compound  symmetry  functional  average electron effective mass [m0]  lab value
triclinic C₅H₉NO₆P₂S  P1̄  r²SCAN+rVV10  13.00  -
RbLiMgS2  I-4m2  DFT-r2SCAN  0.32  -
orthorhombic NaAuBr₄·2H₂O  Pnma  r²SCAN+rVV10  0.74  -
trigonal Bi₃SeCl₇  P3m1  r²SCAN+rVV10  0.56  -
CsCaTbCl6  P312  r²SCAN+rVV10  5.40  -
orthorhombic BaYAuSe₃  Cmcm  r²SCAN+rVV10  0.87  -
tetragonal MgZnSn₂As₄  I4̄  r²SCAN+rVV10  0.06  -
triclinic Li₂CaIrCl₈  P1̄  r²SCAN+rVV10  21.00  -
trigonal Na₂PbF₆ (sodium hexafluoroplumbate(IV))  P3̄1m  DFT-r2SCAN  0.91  -
monoclinic C₅H₆ClN₃  P2₁/c  r²SCAN+rVV10  3.80  -
monoclinic K₂CuFe(CN)₆  C2/m  DFT-r2SCAN  20.00  -
monoclinic BaZrBr₆  C2/m  r²SCAN+rVV10  1.90  -
monoclinic Cu₂SnI₄  C2/m  r²SCAN+rVV10  0.49  -
C16H13NO3S2  P21  r²SCAN+rVV10  9.70  -
monoclinic Ba₂GeO₄ (dibarium germanate)  P2₁/m  DFT-r2SCAN  0.46  -
rhombohedral RbNdO₂  R3̄m  DFT-r2SCAN  0.62  -
orthorhombic AgTaS₃  Cmcm  HSE06 with spin–orbit coupling  0.49  -
orthorhombic TaVO₅  Pnma  DFT-r2SCAN  0.78  -
tetragonal Ba₄HfAs₄  P4₂/nmc  r²SCAN+rVV10  0.67  -
α-GeSe  Pnma  r²SCAN+rVV10  0.26  -
orthorhombic Ca₃CrN₄  Pmn2₁  DFT-r2SCAN  3.20  -
ε-indium(II) selenide  P6̄m2  r²SCAN+rVV10  0.12  InSe (phase not stated): electron mass 0.143 m_e
tetragonal Ce₂Hf₂O₅S₂  I4/mmm  DFT-r2SCAN  0.89  -
LiH2C5O4  P-1  DFT-r2SCAN  7.90  -
monoclinic LiPbLaSe₃  P2₁/m  r²SCAN+rVV10  1.30  -
rhombohedral RaPb(BO₃)₂  R3̄  DFT-r2SCAN  0.83  -
monoclinic Sn₂TeSe₆  C2/m  r²SCAN+rVV10  0.36  -
monoclinic Sc₂TiTe₄  C2/m  r²SCAN+rVV10  0.84  -
orthorhombic TlCuZrS₃  Cmcm  DFT-r2SCAN  0.84  -
monoclinic ErCuW₂O₈  P2/c  DFT-r2SCAN  3.20  -
monoclinic NaLiY₂Te₄  P2/m  r²SCAN+rVV10  0.46  -
triclinic C₁₈H₁₆Cl₂  P1̄  r²SCAN+rVV10  4.20  -